Simulation summary

| Formula | System | Method | Remark | Result |
|---|---|---|---|---|
| wurtzite ZnO containing 25 at.% beryllium relative to total cations | Zn36Be12O48 SQS (one configuration), (0001) film strained biaxially by -1%, homogeneous +P to -P or reverse switching through the layered hexagonal structure | GGA-PBEsol | not checked against measurements | ΔEsw (switching barrier) 257.2 meV per formula unit; energy offset of the reversed-polarization state from the starting state, without dopant migration -3.0 meV per formula unit; Ps = ΔP/2 along the c axis 96.8 μC cm⁻² |
| polar orthorhombic (Pca21) HfO2 with Ca on 3.12% of the cation sites and Ta on 6.25% of the cation sites | fully relaxed, one Hf29Ta2CaO64 SQS, uniform shift-across (SA) switching path through Pbcm, O passing through the cation planes | r²SCAN | not checked against measurements | ΔEsw (switching barrier) 176.3 meV per formula unit; energy offset of the reversed-polarization state from the starting state, without dopant migration -0.2 meV per formula unit; Ps = ΔP/2 along the c axis 69.3 μC cm⁻² |
| Sc,H-codoped polar orthorhombic HfO2 (Pca2₁) with Sc on 6.25% of cation sites and H on 3.12% of anion sites | fully relaxed, one Hf30Sc2O62H2 SQS, uniform shift-across (SA) switching path through Pbcm, O passing through the cation planes | HSE06 on r²SCAN+rVV10 geometries | not checked against measurements | ΔEsw (switching barrier) 186.7 meV per formula unit |
| Zn-Ge co-doped wurtzite GaN with 8.33% Zn and 8.33% Ge on the cation sites | unstressed, one Ga40Zn4Ge4N48 SQS, uniform polarity inversion across the flat-layer hexagonal state | DFT-LDA | not checked against measurements | ΔEsw (switching barrier) 448.1 meV per formula unit; energy offset of the reversed-polarization state from the starting state, without dopant migration 0.9 meV per formula unit; Ps = ΔP/2 along the c axis 136.6 μC cm⁻² |
| ZrO2:Mg (Pca2₁, 6.25% cation-site substitution, 3.12% of O sites vacant for charge balance) | (111) film, 0% biaxial strain, Zr30Mg2O62 SQS cell, homogeneous polarization switching via Pbcm with O crossing the cation planes | HSE06 on r²SCAN+rVV10 geometries | not checked against measurements | ΔEsw (switching barrier) 178.0 meV per formula unit |
| HfO2:Gd (Pca2₁, 6.25% cation-site substitution, 1.56% of O sites vacant for charge balance) | (111) thin film, in-plane biaxial strain -2%, one Hf30Gd2O63 quasirandom supercell, homogeneous ferroelectric switching with the path passing through the tetragonal polymorph | r²SCAN+rVV10 | not checked against measurements | ΔEsw (switching barrier) 61.5 meV per formula unit; energy offset of the reversed-polarization state from the starting state, without dopant migration 28.5 meV per formula unit; Ps = ΔP/2 along the c axis 52.1 μC cm⁻²; Ps along the film normal 31.1 μC cm⁻² |
| ferroelectric orthorhombic (Pca2_1) Hf0.5Zr0.5O2 with 1.56% uncompensated oxygen vacancies (per O site) | 0% biaxially strained (111) film, disorder represented by a single Hf16Zr16O63 SQS, concerted polarization flip, polar and spacer layers exchanging roles | HSE06 on r²SCAN+rVV10 geometries | not checked against measurements | ΔEsw (switching barrier) 58.2 meV per formula unit |
| polar orthorhombic (Pca21) HfO2 with Nd on 6.25% of the cation sites and compensating vacancies on 1.56% of the O sites | (111) film at 0% biaxial strain, one quasi-random Hf30Nd2O63 cell, uniform polarization reversal with oxygen crossing the cation planes, through Pbcm | r²SCAN+rVV10 | not checked against measurements | ΔEsw (switching barrier) 155.1 meV per formula unit; energy offset of the reversed-polarization state from the starting state, without dopant migration 5.0 meV per formula unit; Ps = ΔP/2 along the c axis 66.5 μC cm⁻²; Ps along the film normal 38.7 μC cm⁻² |
| wurtzite GaN with Zn on 8.33% of the cation sites and Sn on 8.33% of the cation sites | stress-free, one quasi-random Ga40Zn4Sn4N48 cell, uniform polarization reversal through the layered hexagonal structure | r²SCAN+rVV10 | not checked against measurements | ΔEsw (switching barrier) 422.8 meV per formula unit; energy offset of the reversed-polarization state from the starting state, without dopant migration 1.3 meV per formula unit; Ps = ΔP/2 along the c axis 130.7 μC cm⁻² |
| Na-B co-doped wurtzite ZnO with 4.17% Na and 4.17% B on the cation sites | zero stress, one Zn44Na2B2O48 SQS supercell, best unconstrained minimum-energy path found for switching 48 f.u. | GGA-PBEsol | not checked against measurements | ΔEsw (switching barrier) 50.4 meV per formula unit |
| B-Gd co-doped wurtzite AlN with 4.17% B and 4.17% Gd on the cation sites | zero stress, one Al44B2Gd2N48 SQS supercell, best unconstrained minimum-energy path found for switching 48 f.u. | r²SCAN+rVV10 | not checked against measurements | ΔEsw (switching barrier) 76.0 meV per formula unit |
| wurtzite GaN containing 33.3 at.% gadolinium relative to total cations | Ga32Gd16N48 SQS (one configuration), (0001) film strained biaxially by -1%, homogeneous +P to -P or reverse switching through the layered hexagonal structure | HSE06 on r²SCAN+rVV10 geometries | not checked against measurements | ΔEsw (switching barrier) 381.9 meV per formula unit |
| wurtzite GaN containing 33.3 at.% lutetium relative to total cations | (0001) film biaxially strained by +3%, one Ga32Lu16N48 SQS, P reversal in 48 f.u., lowest path found, path unconstrained | DFT-LDA | not checked against measurements | ΔEsw (switching barrier) 62.9 meV per formula unit |